Simulation summary

With DFT (PBEsol), we obtain for the (11-20) face of ZnTlGaO4 [R3m, No. 160] (5.1 Å film) a surface energy of 0.92 J/m².